First-principles data

Compound, Space group, Case, Theory, Remark, Result, lab value
Sc2Ta2GaAs, F222, -, PBE, -, bulk modulus B0 130 GPa, -
ordered NaMgSb0.25P0.75, Cm, -, r²SCAN, -, theoretical energy gap 0.66 eV, -
InAs, R-3m, under +0.8% of biaxial strain in the (111) plane, LDA, -, D(E) averaged from about 0.4 eV below to about 0.4 eV above EF 0.530 states/eV per atom, -
SbIn2As3, P-6m2, "neutral Sb vacancy, 24-atom cell, from the pure elements", LDA, -, defect formation enthalpy ΔHf 1.33 eV, -
ordered Sn0.5Ge0.5Sb2Se2Te2, Cm, -, r²SCAN, doubtful: it includes the strain energy of another functional's geometry, alloy formation enthalpy from the R3m parent compounds GeSb2Se2Te2 and SnSb2Se2Te2 -0.075 meV atom⁻¹, -
Ba3HfPb2O9, P4/mmm, "v_O^{0} (site 2 of 4), 30-atom cell", r²SCAN, doubtful, D(E) averaged from about 0.4 eV below to about 0.4 eV above EF 0.052 states/eV per atom, -
CuCrSe2, R3m, -, LDA, doubtful, degree of spin polarisation around EF 25.83 %, -
TiSi2, -, "slab model of the (001) surface, about 8 Å thick", LDA, -, D(E) averaged from about 0.2 eV below to about 0.2 eV above EF 0.750 states/eV per atom, -
Al3As2Sb, P3m1, "(11-20) surface, 8.3 Å film", HSE06@PBE, -, VBM depth below vacuum 5.45 eV, -
ordered Sc0.25Al0.75N, Pm-3m, -, PBEsol, -, θD from elastic constants 1079 K, -
NiAs-type CrTe(10-10), P6_3/mmc, 7.2 Å film, PBE, doubtful, D(E) averaged from about 0.2 eV below to about 0.2 eV above EF 0.320 states/eV per atom; degree of spin polarisation around EF 71.11 %, -
VMnB8(110), P2/m, 4.9 Å film, MACE-MPA-0 (machine-learned potential), -, surface energy σ 2.00 J m-2, -
gamma-GaSe, R3m, "two-dimensional (2D) nanosheet, 1 layer", LDA, -, VBM depth below vacuum 5.76 eV, GaSe (phase not stated): ionisation energy = 5.4 eV
Cu, -, "slab model of the (111) surface, about 8 Å thick", r²SCAN, -, vacuum work function 4.77 eV, -
GeBiSbTe4, R3m, "two-dimensional (2D) nanosheet, 2 layers", LDA, -, cleavage energy 0.38 J m-2, -
PtPdGeSi, P2_1/m, -, RPBE, -, D(E) averaged from about 0.2 eV below to about 0.2 eV above EF 0.262 states/eV per atom, -
PtAu(110), P4/mmm, 6.0 Å film, EAM (force field), -, surface energy σ 1.44 J m-2, -
GeSi2N4, P21/m, "(010) surface, 7.4 Å film", PBEsol, -, theoretical lowest direct band-gap energy E_dir 1.077 eV, -
ordered GeS0.5Se0.5, P2_1/m, "two-dimensional (2D) nanosheet, 1 layer", rVV10, -, cleavage energy 0.50 J m-2, -
ZrB12(001), Fm-3m, 7.4 Å film, r²SCAN, doubtful: it includes the strain energy of another functional's geometry, surface energy σ 4.04 J m-2, -
Li3TlTeSe2, P4/mmm, -, WC, doubtful: it includes the strain energy of another functional's geometry, alloy formation enthalpy from the Pm-3m parent compounds Li3TlTe3 and Li3TlSe3 20.31 meV atom⁻¹, -
Mg4SiGe, R-3m, "(11-20) surface, 4.5 Å film", PBEsol, -, surface energy σ 0.80 J m-2, -
AgFeAs, P4/nmm, -, MACE-MPA-0 (machine-learned potential), -, "elastic constant C44 17.40 GPa; Poisson's ratio (Hill) 0.380; longitudinal sound velocity vl (polycrystalline) 4.160 km/s; speed of sound (shear waves, polycrystal) 1.832 km/s; θD from elastic constants 247.3 K", -
ordered BiSeI0.25Br0.75, Pm, -, PET-OMAD-S (machine-learned potential), -, E_form -0.58 eV/atom, -